Calculated properties

formula & space group & system & method & remark & result \\
\hline
amorphous indium gallium zinc oxide with an atomic ratio of In:Ga:Zn = 5:1:6 & - & O atom (bonded to 2 In and 2 Zn at 1.95 to 2.16 Å), pristine structure from quench run 6 & r2SCAN with semicore states & such values missed their lab check; a learned potential made the glass & ¹⁷O C_Q 1.84 MHz \\
interstitial O in amorphous In-Ga-Zn oxide (In:Ga:Zn = 2:1:1) & - & at a site where it rests at charge 0 as a peroxide ion, with O bonded to In at 2.12 Å, In at 2.22 Å, and O bonded to Zn at 2.01 Å, In at 2.16 Å & HSE06 (relaxed in HSE06) & a learned potential made the glass; not checked against measurements, and a related check on crystals missed; one site in one model & (0/−) acceptor level below the conduction band -0.05 eV; (−/2−) double acceptor level below the conduction band 0.79 eV; (−/2−) double acceptor level above the valence band 1.54 eV \\
Si₂H₆* splitting into 2 SiH₃* on Si-terminated NiSi₂(111) precovered with 15.6 Ni per nm² & - & slab cell with a surface area of 1.15 nm² & r2SCAN+rVV10//rev-vdW-DF2 & the same calculation in rev-vdW-DF2 missed its lab check on clean surfaces' barriers; the surface itself rearranges & reverse reaction barrier with respect to separately adsorbed products 1.45 eV; E_a,app (from the gas-phase reactant) -2.99 eV \\
fluorinated rutile TiO2(110), with 5.2 terminal F and 5.2 bridging F per nm² & - & etch step *TiF + HF(g) → *TiF-F + H (on 1 O) (HF splitting its H-F bond), 1.15 nm² cell & r2SCAN+rVV10 & sensitive to the slab's thickness; the surface is metastable, as it has a lower form & Ti-F separation at the saddle point (bond formed in the reaction) 2.01 Å; fluorine-hydrogen distance in the transition-state geometry, for the bond that breaks 1.12 Å; lower bound on the imaginary frequency of the first-order saddle point 432 1/cm \\
the first intermediate in the aqueous cleavage of the W-O bond of WO2(OH)-OWO2OH (a cluster model of WO3) by HF & - & 6 further explicit waters, etchant at 1 mol/L, a path on which the metal first binds the new group; at this point: with the bond whole and a new group other than water on the metal & ωB97M-V/SMD//B3LYP-D4 & - & W(central)–O(leaving) Wiberg index 0.83; intrinsic atomic orbital partial charge on the central tungsten atom 2.10 e; charge of the departing O atom in the intrinsic atomic orbital basis -0.82 e; Wiberg bond index of the newly formed W–F bond 0.57 \\
electron-induced cleavage of a free Fe(CO)₄(PF₃) molecule into neutral Fe(CO)₃(PF₃), the CO⁺ fragment ion and 2 outgoing electrons & - & - & ωB97M-V//ωB97X-D3(BJ) & not checked against measurements; the double hybrid and the other functionals disagree; a ground state's spin is unsure & minimum energy thermochemically required for the reaction at 0 K 15.60 eV \\
SiH3CH3 adsorbed on Ru/Si-terminated CsCl-type RuSi(110) precovered with 7.2 Cl per nm² & - & 0.97 nm² cell & r2SCAN+rVV10//rev-vdW-DF2 & the same calculation in rev-vdW-DF2 missed its lab check on clean surfaces; the layer rearranges into a higher form than its reference, and a lower one may exist & ΔE_ads (negative for stable adsorption) -1.06 eV \\
SiO2 on Si3N4 & - & Si atom (bonded to 1 O at 1.61 Å, 2 N at 1.67 to 1.81 Å and 1 Br at 2.19 Å; bonded to the added Br; 0.7 Å into the amorphous Si3N4 from the interface) at a Si dangling bond (backed by two N and one O) with added Br (charge 0; 0.2 Å into the amorphous SiO2 from the interface) in a stack & r2SCAN ΔSCF on HSE06 geometries & atoms' shifts narrowly missed their lab check; one small model of the interface; the frozen core made Si's shifts 12% too large in test molecules & Si 2p core-level shift with respect to the mean binding energy in the interior of a-Si₃N₄ without the defect 0.63 eV \\
gaseous XeF4 & - & name: xenon tetrafluoride & G0W0@ωB97X-D3(BJ)//ωB97X-D3(BJ) & not checked against measurements & ionization energy of occupied level 8, counted from the highest, degenerate levels grouped 19.6 eV; ionization energy of occupied level 9, counted from the highest, degenerate levels grouped 27.8 eV; ionization energy of occupied level 10, counted from the highest, degenerate levels grouped 36.9 eV; ionization energy of occupied level 11, counted from the highest, degenerate levels grouped 38.1 eV \\
C on Si's site near the interface of nitrided SiO2 on the polar faces of 4H-SiC & - & 0.9 Å into the amorphous SiO2 from interface 2, the C face, (000-1), of 4H-SiC against nitrided SiO2, at a site bonded to 1 C + 3 O & hybrid DFT (HSE06) & one site in one model; its depth differs with its charge; this method missed its lab check & C1̄3 isotropic hyperfine constant (A_iso) on the maximum-spin atom, charge state +1 95.6 MHz \\
bare hexagonal La₂O₃(0001) & - & ordered monolayer of the amine C4H11N (R-NH2 → RNH2*, R = butyl), coverage 4.99 molecules nm⁻², 2 per surface cell & rev-vdW-DF2 & this kind of calculation missed its lab check; such tilts were far too large & average chain tilt angle with respect to the surface normal 46 degrees \\
amorphous indium gallium zinc oxide with an atomic ratio of In:Ga:Zn = 3:1:1 & - & O atom (bonded to 3 In at 2.06 to 2.16 Å), pristine structure from quench run 6 & LAK on r2SCAN geometries & such values missed their lab check; a learned potential made the glass; the sign means little, as η is near 1 & ¹⁷O C_Q 3.77 MHz \\
third TS in the Ge-Si bond-breaking reaction between NH₂O⁻(aq) and the SiGe model cluster GeH(OH)₂-SiH₃ & - & 3 further explicit waters, etchant at 1 mol/L, associative path; at this point: H transfer & ωB97M-V/SMD//B3LYP-D4 & - & intrinsic atomic orbital partial charge on the central germanium atom 1.45 e; charge of the departing Si atom in the intrinsic atomic orbital basis -0.02 e \\
cleavage of Si-O in Si(CF₃)(OH)₂-OSiH₃ by H₃PO₄ in water, Si(CF₃)(OH)₂-OSiH₃ being a cluster model of either a low-k film or a silane monolayer & - & with 3 extra explicit water molecules and 1 M etchant, via an associative route & ωB97M-V/SMD//B3LYP-D4 & this method missed its lab check & electronic energy of the product complex relative to the isolated reactants -43.2 kJ/mol \\
the reaction SiH3CH3* → SiH2CH3* + H* on Si-terminated Mo3Si(110) precovered with 17.7 Mo per nm² & - & 1.35 nm² cell & optB88-vdW//rev-vdW-DF2 & the same calculation in rev-vdW-DF2 missed its lab check on clean surfaces' barriers; an adsorbed state may be short-lived; no saddle, as the path falls straight to the products; a reactant or product has no intact minimum; further bonds break past the saddle & maximum energy along the proposed path relative to the separately adsorbed products 1.72 eV \\
C & No. 227 & S_C–Hᵢ, charge -1, Cs symmetry, local vibrational mode: the 3rd highest of 3, a bend or wag of H across its bond to S & DFT (r2SCAN) & - & KE(defect H)/KE(mode) 0.92; angular deviation from ⟨111⟩ of the motion of the hydrogen atom in the defect 20 degrees \\
amorphous Ga-Zn oxide (Ga:Zn = 2:1) & - & O atom (bonded to 3 Ga; 2.93 Å from the defect) at an O vacancy holding two H (charge +2; as one H on metal and a hydroxyl; the missing O was bonded to 2 Ga and 1 Zn; nearest metals Ga at 1.8 Å, Ga at 1.9 Å, Zn at 3.2 Å, Ga at 3.4 Å and Ga at 3.5 Å) & DFT (r2SCAN) & not checked against measurements; a learned potential made the glass; without the cell's charged background, about 0.2 eV higher per unit of positive charge; with the core hole its sign may differ & initial-state oxygen 1s core-electron binding energy minus its mean value in the film without defects 0.28 eV; change in the atom's initial-state O 1s binding energy on introducing the defect 0.10 eV \\
zincblende GaP & No. 216 & Te_P–V_P, ground-state structure at each charge state q & hybrid DFT (HSE06) & not checked against measurements & ΔE_f (q = +2, E_F = E_VBM) at a hydrostatic volume change ΔV/V_0 = -1.5% 93 meV; ΔE_f (q = +2, E_F = E_VBM) at a hydrostatic volume change ΔV/V_0 = +1.5% -105 meV; change in defect formation energy at -2% biaxial strain in the (001) plane, most favorable orientation, charge state +2, Fermi level at the VBM 169 meV; change in defect formation energy at +2% biaxial strain in the (001) plane, most favorable orientation, charge state +2, Fermi level at the VBM 32 meV; ΔE_form (-1% strain, uniaxial stress ∥ [110], q = +2, E_F at VBM, most stable orientation) 78 meV; ΔE_form (+1% strain, uniaxial stress ∥ [110], q = +2, E_F at VBM, most stable orientation) -2 meV \\
alpha-quartz SiO₂ & No. 154 & Hf_Si–Hf_Si, charge +1, spin 1/2, about C1 symmetry, nucleus: Hf with 6 O at 1.90 to 2.84 Å, part of the defect, 2.14 Å from the atom with the most spin & r2SCAN on HSE06 geometries & - & ∫(ρ↑ − ρ↓) dV over the atom's Voronoi cell -0.020 electrons \\
aqueous conversion of [Zr(C2H4NO2)(OH)(H2O)4]²⁺ (pentagonal bipyramidal, singlet, ligand bound by 1 O on N and 1 carbonyl O, protonated at amide N) to [Zr(C2H4NO2)(OH)(H2O)5]²⁺ (dodecahedral, singlet, ligand bound by 1 O on N and 1 carbonyl O, protonated at amide N) & - & balanced by liquid water; ligand, in any protonation state: acetohydroxamate & ωB97M-V/SMD//B3LYP-D4 with 12 explicit outer waters and a learned potential's vibrations & not checked against measurements; unsure by about 10 kJ/mol & standard Gibbs energy difference (products − reactants) at 25 °C 6.0 kJ/mol \\
the reactant complex of the gas-phase protolysis SnCl2 + H2O2 → Sn(OOH)Cl + HCl & - & singlet & PBE0-D3(BJ)//ωB97X-D3(BJ) & not checked against measurements & enthalpy at 298 K with respect to the infinitely separated reactants -66.8 kJ/mol \\
Rh & No. 225 & (111) cleavage through a layer of substitutional Sn on Rh sites, tin sheet concentration 4.0/nm², equivalent to 1 in every 4 primitive planar cells, neutral supercell, split at an interlayer distance of 2.19 Å & DFT (r2SCAN) & not checked against measurements & Griffith work of fracture after relaxation (both fracture surfaces together) 3.74 J m-2 \\
(1̄11) facet of monoclinic HfO₂ hydroxylated to 2.3 terminal and 2.3 bridging OH sites per nm² & - & band of the twist of CH2 bonded to two C (mixed with the twist of CH2 bonded to C and Si; one mode per cell) at the reacting site after the step O-H* + Si(nPr)Cl3 → O-Si(nPr)Cl2* + HCl, 1.3 nm² per periodic cell & rev-vdW-DF2 & such values missed their lab check in r2SCAN+rVV10; the product may have lower forms & ω_harm 1282 1/cm \\
3C-SiC & - & Zn_Si defect, 3C polytype, charge 0, spin 1, about C3v symmetry, nucleus: C with 3 Si at 1.85 to 1.87 Å and 1 Zn at 2.09 Å, with the most spin, mean of 3 alike & PBEsol on HSE06 geometries & - & isotropic ¹³C hyperfine coupling constant 12.7 MHz; dipolar part of the ¹³C hyperfine interaction, (A∥ − A_iso)/2 13.1 MHz; ∫(ρ↑ − ρ↓) dV over the atom's Voronoi cell 0.304 electrons \\
GaAl7N8 & Cm & interstitial Mn, an ordered alloy & DFT (r2SCAN) & a lower state may be missing & Mn local moment for q = +3 (PAW sphere) 1.79 μ_B; Mn local moment for q = 0 (PAW sphere) 2.66 μ_B; Mn local moment for q = -2 (PAW sphere) 2.74 μ_B \\
intermediate in the aqueous oxidation of the Si-Si bond of Si(OH)3-SiH2SiH3 (a cluster model of silicon) by peracetic acid & - & 3 further explicit waters, etchant at 1 mol/L, multistep oxidation; at this point: adduct & B3LYP-D4/C-PCM & - & Si-Si bond distance (bond to the leaving group) 2.372 Å \\
WSi2 & I4/mmm & He trapped at a vacancy of W & PBEsol on rescaled r2SCAN geometries & not checked against measurements & log₁₀ c_v for 50% He trapping at 100 °C (c_v in vacancies per host atom) -57.6; log₁₀ c_v for 50% He trapping at 400 °C (c_v in vacancies per host atom) -32.1; log₁₀ c_v for 50% He trapping at 800 °C (c_v in vacancies per host atom) -20.3 \\
Ti-O bond breaking by H2O in the water-solvated Ti(OH)₃-OTi(OH)₃ cluster model of TiO₂ & - & 4 extra explicit H2O, pure water, hydrolysis reaction & ωB97M-V/SMD//B3LYP-D4 & this method missed its lab check; includes the metal's uptake of water; the metal may hold too few waters; forms with a further bridge, which can be much lower, were left out & free energy of the pre-reaction complex with respect to the isolated reactants at 25 °C -4.2 kJ/mol; Gibbs energy of the activated complex for titanium–oxygen bond rupture minus that of the isolated reactants at 25 °C 36.5 kJ/mol; Gibbs energy ΔG of the post-reactive complex relative to the reactants at infinite separation (25 °C) 29.5 kJ/mol \\
HfSi₂ & No. 63 & free-standing wire, 1.3 nm across and running along [100],, longitudinal transport at 300 K, one 30-atom Hf₁₀Si₂₀ unit per period & PBEsol on rescaled r2SCAN geometries & not checked against measurements; partly reconstructed from the ideal cut & ballistic conductance at E − E_F = -0.2 eV 3.55 G₀; ballistic conductance at E − E_F = -0.1 eV 2.45 G₀; ballistic conductance at E − E_F = +0.1 eV 5.70 G₀; ballistic conductance at E − E_F = +0.2 eV 5.88 G₀ \\
interstitial H in amorphous Ga-Zn oxide (Ga:Zn = 1:2) & - & 156-atom sample no. 6 & HSE06 (relaxed in HSE06) + transition-state theory with r2SCAN prefactors & a learned potential made the glass; the activation energy is too high, to judge by measurements & base-10 logarithm of the defect diffusivity in cm²/s at 100 °C, Fermi energy at the conduction band edge, with trapping at charge -1 -15.2; base-10 logarithm of the defect diffusivity in cm²/s at 200 °C, Fermi energy at the conduction band edge, with trapping at charge -1 -12.3; base-10 logarithm of the defect diffusivity in cm²/s at 300 °C, Fermi energy at the conduction band edge, with trapping at charge -1 -10.4; base-10 logarithm of the defect diffusivity in cm²/s at 400 °C, Fermi energy at the conduction band edge, with trapping at charge -1 -9.1 \\
amorphous indium gallium zinc oxide with an atomic ratio of In:Ga:Zn = 1:4:1 & - & O atom (of a hydroxyl; neighbours Ga at 1.98 Å (which has 5 O), In at 2.29 Å (6 O); H at 0.966 Å; 0.97 Å from the defect) at interstitial H (charge -1; as a hydroxyl; nearest metals Ga at 2.4 Å, Ga at 2.4 Å, Ga at 2.5 Å, In at 2.6 Å and Ga at 2.8 Å) & LAK on r2SCAN geometries & such values missed their lab check; a learned potential made the glass; metals trap two of the electrons, and in HSE06 such forms are almost never as stable as charge +1; includes a lasting rearrangement of the glass & ¹⁷O C_Q -7.09 MHz; quadrupolar asymmetry 0.50 \\
amorphous phase of ZnSnO₃ & - & reaction Sn-O + H2O → Sn-OH + H-O of one molecule with one Sn-O bond, one typical site with d(Sn–O) = 2.03 Å, CN(attacked Sn) = 6 O, CN(leaving O) = 1 Zn + 2 Sn, angles at O = 106° and 128° to this bond & r2SCAN+rVV10 & a learned potential made the glass; other bonds change too; the molecule falls apart with no barrier; the attacked bond doesn't fully break & ΔZPE of reaction (vs. free molecule + bare glass) 0.12 eV \\